OF2 (space group Pnma) by HSEsol → calculated minimum direct band gap 5.338 eV
Pb4Zn2S3Se3 (space group C2/m) by HSEsol → calculated minimum direct band gap 0.767 eV
LiGeNO (space group Pmmn) by PBE0-1/3 → calculated minimum direct band gap 4.805 eV
Bi3SbSe3 (space group P21/m) by TPSS → calculated minimum direct band gap 0.628 eV
rhombohedral KNbO3 (space group R3m) by LDA → calculated minimum direct band gap 2.690 eV
BiAs2ScSe2Te4 (space group Pm) by HSE06 → calculated minimum direct band gap 0.771 eV
PbCdF4 (space group P4/mmm), at a pressure of 10 GPa by M06-HF → calculated minimum direct band gap 12.23 eV
GeSe2 (space group P41212) by evGW@r2SCAN → calculated minimum direct band gap 3.055 eV [measured: GeSe2 (P21/c): band gap 2.5 eV (crystalline)]
Cd2Zn4S5Se (space group P3m1) by TPSS → calculated minimum direct band gap 0.805 eV
Cd6SeTe5 (space group P3m1) by HSE06 → calculated minimum direct band gap 1.266 eV
B2 CsBr, under biaxial strain of -1.6% in the (110) plane by GW (G0W0@r2SCAN) → calculated minimum direct band gap 7.000 eV [measured: unstrained CsBr (CsCl type, Pm-3m): band gap 7.3 eV (mostly low-temperature values)]
Pb4Cd2O4BrCl3 (space group P1), +1.5% biaxial strain in the (010) plane, other dimensions held by DSH → calculated minimum direct band gap 4.279 eV
SnHg3Se2Te2 (space group Cmm2) by B1WC → calculated minimum direct band gap 1.038 eV
CsKTeF6 (space group P312) by r2SCAN → calculated minimum direct band gap 4.549 eV
VCoGe (space group F-43m) by PBEsol → calculated minimum direct band gap 1.242 eV
C9H5N (space group P-1), at a pressure of 1.5 GPa by GW (G0W0@r2SCAN) → calculated minimum direct band gap 5.036 eV